Simulation summary

ordered PtSSe$_{0.5}$Te$_{0.5}$ (Cm, no. 8), neutral S$_{Pt}$ defect (next to 3 S, 1 Se and 2 Te), 36-atom cell, μ$_{i}$ = μ$_{i}$(pure element) by DFT (LDA) (remark: doubtful: it includes the strain energy of another functional's geometry) → formation energy E$_{f}$ 1.7 eV